DFT results

Q: What does PBE0-D3(BJ) give for gaseous La(iPr)3?
A: The La-C distance (centre to ligand) is 2.461 Å, the intrinsic atomic orbital charge on the central La is 0.95 e and the Bader charge on the central La is 1.77 e.

Q: What does PBE0-D3(BJ) give for gaseous La(iBu)3?
A: The La-C distance (centre to ligand) is 2.474 Å, the intrinsic atomic orbital charge on the central La is 1.01 e and the Bader charge on the central La is 1.81 e.

Q: What does PBE0-D3(BJ) give for gaseous LaPh3?
A: The La-C distance (centre to ligand) is 2.440 Å, the intrinsic atomic orbital charge on the central La is 1.08 e and the Bader charge on the central La is 1.92 e.

Q: What does ωB97X-D3(BJ) give for gaseous LaMe2(OH)⁻ (doublet, anion of: hydroxodimethyllanthanum)?
A: The La-C distance (center to ligand) is 2.562 Å, the La-O distance is 2.206 Å, the C-La-C angle is 105 degrees and the C-La-O angle is 107 degrees.